Simulation summary

compound, space group, system, theory, remark, result
nickel monoaluminide, Pm-3m, "phosphorus trapped by the nickel vacancy, phosphorus with 8 Al and 6 Ni in its coordination shell", DFT (r2SCAN), not checked against measurements, "binding energy of interstitial P to the vacancy (positive if they attract, without zero-point energy) 3.16 eV; binding energy of interstitial P to the vacancy (positive if they attract, with zero-point energy) 3.19 eV"
TiAl, P4/mmm, "P trapped at a vacancy of Al, P next to 8 Ti and 4 Al", RPBE on rescaled r2SCAN geometries, "not checked against measurements; run without spin, though r2SCAN would give the crystal moments", "binding energy of interstitial P to the vacancy (positive if they attract, without zero-point energy) 3.93 eV; binding energy of interstitial P to the vacancy (positive if they attract, with zero-point energy from r2SCAN) 3.98 eV"